Simulation summary

When the gas-phase dissociative electron attachment e⁻ + GaMe2(hmds) → GaMe(hmds)⁻ + CH3 (hmds: bis(trimethylsilyl)amido) is calculated with ωB97M-V//ωB97X-D3(BJ) (remark: not checked against measurements), the thermochemical threshold at 0 K is 1.63 eV.
We ran r²SCAN-D4//ωB97X-D3(BJ) on the gas-phase dissociative ionization e⁻ + Nb(SiMe3)F4 → NbF4 + SiMe3⁺ + 2 e⁻ (remark: not checked against measurements) and found that its thermochemical threshold at 0 K is 8.30 eV.
When the gas-phase dissociative ionization e⁻ + MoCl4(NMe2) → MoCl4 + NMe2⁺ (rearranged) + 2 e⁻ is calculated with ωB97M-V//ωB97X-D3(BJ) (remark: not checked against measurements), the thermochemical threshold at 0 K is 7.39 eV.
When the gas-phase dissociative electron attachment e⁻ + Mg(OH)(OtBu) → Mg(OH) + OtBu⁻ is calculated with CCSD(T)//ωB97X-D3(BJ) (remark: not checked against measurements), the thermochemical threshold at 0 K is 2.40 eV.
We ran PBE0-D3(BJ)//ωB97X-D3(BJ) on the gas-phase dissociative electron attachment e⁻ + CoCp(NMe3) → Co(NMe3) + Cp⁻ (remark: not checked against measurements) and found that its thermochemical threshold at 0 K is 1.64 eV.
We ran r²SCAN-D4//ωB97X-D3(BJ) on the gas-phase dissociative ionization e⁻ + WCl5(OtBu) → WCl4(OtBu)⁺ + Cl + 2 e⁻ (remark: not checked against measurements) and found that its thermochemical threshold at 0 K is 10.11 eV.
We ran CCSD(T)//ωB97X-D3(BJ) on the gas-phase ion-pair formation e⁻ + SiI(OMe)3 → Si(OMe)3⁺ + I⁻ + e⁻ (remark: not checked against measurements) and found that its thermochemical threshold at 0 K is 6.66 eV.
We ran B2GP-PLYP-D3(BJ)//ωB97X-D3(BJ) on the gas-phase dissociative ionization e⁻ + VPhCl3 → VCl3 + Ph⁺ + 2 e⁻ (remark: not checked against measurements) and found that its thermochemical threshold at 0 K is 10.73 eV.
We ran CCSD(T)//ωB97X-D3(BJ) on the gas-phase ion-pair process e⁻ + TiCl3(NCO) → TiCl3⁺ + NCO⁻ + e⁻ (remark: not checked against measurements; some of this molecule's thresholds have a large triples correction) and found that its thermochemical threshold at 0 K is 9.47 eV.
We ran B2GP-PLYP-D3(BJ)//ωB97X-D3(BJ) on the capture of a free electron by vapor-phase Mn(CF3)(CO)5 with dissociation to Mn(CF3)(CO)4⁻ + CO (remark: not checked against measurements) and found that its thermochemical threshold at 0 K is -1.27 eV.
We ran ωB97M-V//ωB97X-D3(BJ) on the gas-phase dissociative electron attachment e⁻ + SbCl2(OtBu) → SbCl(OtBu) + Cl⁻ (remark: not checked against measurements) and found that its thermochemical threshold at 0 K is -0.09 eV.
We ran B2GP-PLYP-D3(BJ)//ωB97X-D3(BJ) on the gas-phase dissociative electron attachment e⁻ + CrO2(OiPr)2 → CrO(OiPr)2⁻ + O (remark: not checked against measurements; the double hybrid and the other functionals disagree) and found that its thermochemical threshold at 0 K is 4.88 eV.
When the gas-phase dissociative electron attachment e⁻ + As(NEt2)2(OH) → As(NEt2)2 + OH⁻ is calculated with B2GP-PLYP-D3(BJ)//ωB97X-D3(BJ) (remark: not checked against measurements), the thermochemical threshold at 0 K is 1.85 eV.
When the gas-phase dissociative electron attachment e⁻ + LaEt3 → LaEt2⁻ (rearranged) + C2H5 is calculated with B2GP-PLYP-D3(BJ)//ωB97X-D3(BJ) (remark: not checked against measurements), the thermochemical threshold at 0 K is 2.08 eV.
We ran PBE0-D3(BJ)//ωB97X-D3(BJ) on the gas-phase ion-pair formation e⁻ + P(SMe)3 → P(SMe)2⁺ + SMe⁻ + e⁻ (remark: not checked against measurements) and found that its thermochemical threshold at 0 K is 7.66 eV.
We ran PBE0-D3(BJ)//ωB97X-D3(BJ) on the gas-phase dissociative electron attachment e⁻ + P(NEtMe)2(OH) → P(NEtMe)2⁻ + OH (remark: not checked against measurements) and found that its thermochemical threshold at 0 K is 3.49 eV.
When the gas-phase dissociative ionization e⁻ + SiMe3(StBu) → SiMe3 + StBu⁺ (rearranged) + 2 e⁻ is calculated with CCSD(T)//ωB97X-D3(BJ) (remark: not checked against measurements), the thermochemical threshold at 0 K is 10.33 eV.
We ran ωB97M-V//ωB97X-D3(BJ) on the gas-phase dissociative ionization e⁻ + La(SiMe3)Cl2 → LaCl2 + SiMe3⁺ + 2 e⁻ (remark: not checked against measurements) and found that its thermochemical threshold at 0 K is 8.51 eV.
When the gas-phase dissociative electron attachment e⁻ + AlMe2(acac) → AlMe(acac) + CH3⁻ (acac: acetylacetonato) is calculated with CCSD(T)//ωB97X-D3(BJ) (remark: not checked against measurements), the thermochemical threshold at 0 K is 3.70 eV.
When the gas-phase dissociative ionization e⁻ + Mg(OH)(Me-amd) → Mg(Me-amd) + OH⁺ + 2 e⁻ (Me-amd: N,N'-dimethylacetamidinato) is calculated with r²SCAN-D4//ωB97X-D3(BJ) (remark: not checked against measurements), the thermochemical threshold at 0 K is 17.71 eV.
When the gas-phase dissociative ionization e⁻ + Nb(O)Et3 → NbEt3⁺ + O + 2 e⁻ is calculated with r²SCAN-D4//ωB97X-D3(BJ) (remark: not checked against measurements), the thermochemical threshold at 0 K is 13.29 eV.
We ran PBE0-D3(BJ)//ωB97X-D3(BJ) on the gas-phase dissociative ionization e⁻ + IrCp(NCMe) → IrCp⁺ + MeCN + 2 e⁻ (NCMe: acetonitrile) (remark: not checked against measurements) and found that its thermochemical threshold at 0 K is 9.59 eV.
We ran CCSD(T)//ωB97X-D3(BJ) on the gas-phase dissociative ionization e⁻ + BCl3(thf) → BCl3⁺ + THF + 2 e⁻ (thf: tetrahydrofuran) (remark: not checked against measurements) and found that its thermochemical threshold at 0 K is 12.34 eV.
When the gas-phase dissociative electron attachment e⁻ + MoO2H(iPr-amd) → Mo(O)H(iPr-amd) + O⁻ (iPr-amd: N,N'-diisopropylacetamidinato) is calculated with B2GP-PLYP-D3(BJ)//ωB97X-D3(BJ) (remark: not checked against measurements; a ground state's spin is unsure), the thermochemical threshold at 0 K is 5.28 eV.